Simulation summary

r2SCAN predicts that the yttrium rhodium tin arsenide Y3Rh9Sn3As2 (P-62m) has a computed band gap including spin-orbit coupling of 0.00 eV.

r2SCAN gives HfTiRh2 intermetallic (Cmcm) a computed band gap including spin-orbit coupling of 0.00 eV.

r2SCAN predicts that Sr2MgIr4Ga3 (P-4m2) has a computed band gap including spin-orbit coupling of 0.00 eV.

HSE06 gives RhBa8P3Br4 (R-3m) a computed band gap including spin-orbit coupling of 1.90 eV.

r²SCAN+U gives the ytterbium copper manganese oxide YbCu3Mn4O12 (Im-3) a computed band gap including spin-orbit coupling of 0.00 eV.

HSE06 gives Sr4Te3 (R-3m) a computed band gap including spin-orbit coupling of 0.00 eV.

r²SCAN+rVV10 gives Ca2CI (P2/m) a computed band gap including spin-orbit coupling of 0.00 eV.

r2SCAN predicts that Sc2TeSe (R-3m) has a computed band gap including spin-orbit coupling of 0.00 eV.

r2SCAN predicts that Zr2Ti4C3Sb3 (C2/c) has a computed band gap including spin-orbit coupling of 0.00 eV.

HSE06 predicts that the hafnium aluminum carbide Hf2Al4C5 (R-3m) has a computed band gap including spin-orbit coupling of 0.00 eV.

r2SCAN predicts that the scandium tin selenide Sc4SnSe3 (I4/mmm) has a computed band gap including spin-orbit coupling of 0.00 eV.

HSE06 predicts that Pd2AuSb (Fm-3m) has a computed band gap including spin-orbit coupling of 0.00 eV.

r2SCAN predicts that Li4Tl3Pb (I4/mmm) has a computed band gap including spin-orbit coupling of 0.00 eV.

r2SCAN predicts that Ir4ZnAl3 intermetallic (R-3m) has a computed band gap including spin-orbit coupling of 0.00 eV.

r2SCAN predicts that Hf6CrGa2 intermetallic (P-62m) has a computed band gap including spin-orbit coupling of 0.00 eV.

r2SCAN predicts that the calcium gold silicide CaAu5Si2 (Immm) has a computed band gap including spin-orbit coupling of 0.00 eV.

r2SCAN predicts that SrAu8Al4 (I4/mmm) has a computed band gap including spin-orbit coupling of 0.00 eV.

r2SCAN gives the terbium tungsten carbide TbWC2 (Pnma) (remark: 4f levels left out) a computed band gap including spin-orbit coupling of 0.00 eV.

r2SCAN predicts that Mn2Ir intermetallic (Pnma) has a computed band gap including spin-orbit coupling of 0.00 eV.

r2SCAN gives MgHg2 intermetallic (I4/mmm) a computed band gap including spin-orbit coupling of 0.00 eV. As measured, it has a band gap of 0 eV (tI6 (MoSi2), a metal, no gap).

r2SCAN gives Ba2Au3ZnSn4 intermetallic (P-4m2) a computed band gap including spin-orbit coupling of 0.00 eV.

r2SCAN gives La4Pt9Al24 intermetallic (P-1) a computed band gap including spin-orbit coupling of 0.00 eV.

r2SCAN predicts that the hafnium tantalum niobium germanide Hf2TaNbGe2 (Immm) has a computed band gap including spin-orbit coupling of 0.00 eV.

r²SCAN+U predicts that Sr3MnSb2O9 (P-3m1) has a computed band gap including spin-orbit coupling of 0.00 eV.

r2SCAN predicts that YRhAu2 intermetallic (I4/mmm) has a computed band gap including spin-orbit coupling of 0.00 eV.

r²SCAN+U gives the strontium chromium tantalum oxide Sr3CrTa2O9 (P-3m1) a computed band gap including spin-orbit coupling of 0.00 eV.

r2SCAN gives PdNi3Ti2HfAs4 (Pm) a computed band gap including spin-orbit coupling of 0.00 eV.

r2SCAN gives Sr4Au3Bi intermetallic (I4/mmm) a computed band gap including spin-orbit coupling of 0.00 eV.

HSE06 gives LaCuSn (F-43m) a computed band gap including spin-orbit coupling of 0.00 eV.

r2SCAN predicts that the lanthanum palladium antimonide LaPd4Sb2 (P42/mnm) has a computed band gap including spin-orbit coupling of 0.00 eV.

HSE06 predicts that RhGeSb (P21/c) has a computed band gap including spin-orbit coupling of 0.00 eV.

r2SCAN gives the lithium uranium titanium selenide LiUTiSe4 (Imma) a computed band gap including spin-orbit coupling of 0.00 eV.